{"compound": "amorphous indium gallium zinc oxide with an atomic ratio of In:Ga:Zn = 4:2:3", "system": "O atom (bonded to 3 In and 1 Zn; 2.94 Å from the defect) at an O vacancy holding one H (charge -1; as H on metal; the missing O was bonded to 1 In, 1 Ga and 2 Zn; nearest metals Zn at 1.6 Å, Ga at 1.7 Å, Zn at 2.0 Å, In at 2.6 Å and Zn at 3.2 Å)", "method": "LAK on r2SCAN geometries", "remark": "such values missed their lab check; a learned potential made the glass; it may ionize in a larger cell; metals trap two of the electrons, and in HSE06 such forms are almost never as stable as charge +1", "¹⁷O quadrupole coupling constant (C_Q) [MHz]": 2.19}
{"compound": "amorphous In-Ga oxide (In:Ga = 1:2)", "system": "O atom (bonded to 1 In and 2 Ga; 3.40 Å from the defect) at an O vacancy with one H 3.6 Å away (charge -1; as H on metal; the missing O was bonded to 1 In and 2 Ga; the metals nearest to the vacant site are In at 1.5 Å, Ga at 1.7 Å, In at 2.5 Å, Ga at 3.0 Å and Ga at 3.3 Å)", "method": "LAK on r2SCAN geometries", "remark": "such values missed their lab check; a learned potential made the glass; metals trap two of the electrons, and in HSE06 such forms are almost never as stable as charge +1", "¹⁷O quadrupole coupling constant (C_Q) [MHz]": 5.59}
{"compound": "amorphous In-Ga-Zn oxide (In:Ga:Zn = 1:3:6)", "system": "O atom (bonded to 2 Ga and 1 Zn; 3.30 Å from the defect) at an O vacancy holding one H (charge -1; as H on metal; the missing O was bonded to 1 Ga and 3 Zn; nearest metals Zn at 1.5 Å, Ga at 1.7 Å, Zn at 2.0 Å, Zn at 2.3 Å and Ga at 3.4 Å)", "method": "LAK on r2SCAN geometries", "remark": "such values missed their lab check; a learned potential made the glass; metals trap two of the electrons, and in HSE06 such forms are almost never as stable as charge +1", "¹⁷O quadrupole coupling constant (C_Q) [MHz]": 5.27}
{"compound": "amorphous In-Ga-Zn oxide (In:Ga:Zn = 3:1:1)", "system": "O atom (bonded to 3 In; 3.81 Å from the defect) at an O vacancy holding one H (charge +1; as H on metal; the missing O was bonded to 4 In; nearest metals In at 2.1 Å, In at 2.2 Å, In at 2.6 Å, In at 2.6 Å and In at 3.7 Å)", "method": "HSE06 on r2SCAN geometries", "remark": "such values missed their lab check; a learned potential made the glass", "¹⁷O quadrupole coupling constant (C_Q) [MHz]": 5.82}
{"compound": "amorphous indium gallium zinc oxide with an atomic ratio of In:Ga:Zn = 4:1:1", "system": "O atom (bonded to 3 In; 2.67 Å from the defect) at an O vacancy holding one H (charge +1; as H on metal; the missing O was bonded to 2 In, 1 Ga and 1 Zn; nearest metals Ga at 1.9 Å, In at 2.3 Å, Zn at 2.5 Å, In at 2.7 Å and In at 3.9 Å)", "method": "HSE06 on r2SCAN geometries", "remark": "such values missed their lab check; a learned potential made the glass", "¹⁷O quadrupole coupling constant (C_Q) [MHz]": 5.61}
{"compound": "amorphous indium gallium zinc oxide with an atomic ratio of In:Ga:Zn = 5:1:3", "system": "O atom (bonded to 2 In and 2 Zn at 2.03 to 2.32 Å), sample 6, generated by quenching, no defect introduced", "method": "r2SCAN with semicore states", "remark": "such values missed their lab check; a learned potential made the glass; the sign means little, as η is near 1", "¹⁷O quadrupole coupling constant (C_Q) [MHz]": 2.23}
{"compound": "amorphous oxide of Ga and Zn in the atomic ratio 1:1", "system": "O atom (bonded to 2 Ga and 1 Zn; 2.45 Å from the defect) at an O vacancy holding one H (charge +1; as H on metal; the missing O was bonded to 2 Ga and 1 Zn; nearest metals Ga at 1.8 Å, Ga at 1.9 Å, Zn at 2.6 Å, Zn at 2.9 Å and Ga at 3.3 Å)", "method": "HSE06 on r2SCAN geometries", "remark": "such values missed their lab check; a learned potential made the glass", "¹⁷O quadrupole coupling constant (C_Q) [MHz]": 5.38}
{"compound": "amorphous indium gallium zinc oxide with an atomic ratio of In:Ga:Zn = 1:4:1", "system": "O atom (bonded to 1 In and 2 Ga at 1.86 to 2.19 Å), sample 3, generated by quenching, no defect introduced", "method": "LAK on r2SCAN geometries", "remark": "such values missed their lab check; a learned potential made the glass", "¹⁷O quadrupole coupling constant (C_Q) [MHz]": 3.49}
{"compound": "amorphous indium gallium zinc oxide with an atomic ratio of In:Ga:Zn = 2:1:3", "system": "O atom (bonded to 2 In and 2 Zn; 3.86 Å from the defect) at two interstitial H from a split H2 (charge 0; as one H on metal and a hydroxyl; the metals nearest to either H are Zn at 1.7 Å, Zn at 1.8 Å, Zn at 2.2 Å, In at 2.6 Å and In at 2.8 Å)", "method": "LAK on r2SCAN geometries", "remark": "such values missed their lab check; a learned potential made the glass", "¹⁷O quadrupole coupling constant (C_Q) [MHz]": -2.05}
{"compound": "amorphous indium gallium zinc oxide with an atomic ratio of In:Ga:Zn = 3:1:2", "system": "O atom (bonded to 2 In and 2 Zn; 2.87 Å from the defect) at an O vacancy holding one H (charge -1; as H on metal; the missing O was bonded to 3 In; nearest metals In at 1.9 Å, In at 2.2 Å, In at 2.2 Å, Zn at 3.5 Å and Zn at 3.5 Å)", "method": "LAK on r2SCAN geometries", "remark": "such values missed their lab check; a learned potential made the glass; it may ionize in a larger cell; metals trap two of the electrons, and in HSE06 such forms are almost never as stable as charge +1; includes a lasting rearrangement of the glass", "¹⁷O quadrupole coupling constant (C_Q) [MHz]": 1.54}
{"compound": "amorphous oxide of Ga and Zn in the atomic ratio 2:1", "system": "O atom (bonded to 2 Ga and 2 Zn; 2.41 Å from the defect) at an O vacancy holding two H (charge 0; as two H on metals; the missing O was bonded to 2 Ga and 2 Zn; nearest metals Ga at 2.2 Å, Ga at 2.4 Å, Zn at 2.5 Å, Zn at 2.6 Å and Ga at 3.6 Å)", "method": "LAK on r2SCAN geometries", "remark": "such values missed their lab check; a learned potential made the glass", "¹⁷O quadrupole coupling constant (C_Q) [MHz]": 1.86}
{"compound": "amorphous indium gallium zinc oxide with an atomic ratio of In:Ga:Zn = 1:3:2", "system": "O atom (bonded to 1 In and 2 Ga at 1.87 to 2.18 Å), sample 8, generated by quenching, no defect introduced", "method": "r2SCAN with semicore states", "remark": "such values missed their lab check; a learned potential made the glass", "¹⁷O quadrupole coupling constant (C_Q) [MHz]": 4.13}